According to r²SCAN, crystalline Ir₃Tc on an a-Al₂O₃ substrate, with 2 O/nm² at the interface (remark: a learned potential made the glass; this method failed its lab check) has an effective workfunction Φ_eff of 5.297 eV.

At the r²SCAN level, a VCoSi/Si(111) Schottky junction shows an areal energy density of the interface of 1.40 J m⁻².

According to r²SCAN+rVV10 with HSE06 band edges, Ta₂C(011̄1)/AgScO₂(0001) (remark: this method failed a lab check: a barrier's change between two metals on one substrate) has an electron injection barrier of 2.86 eV and a hole injection barrier of 0.66 eV.

At the r²SCAN+rVV10 level, a film of Pd₂Si(0001) on IrSi(010) shows a work per unit area to separate the interface into two free surfaces of 3.34 J m⁻², a shortest interatomic distance across the interface of 2.25 Å and a junction contact potential of -0.31 eV.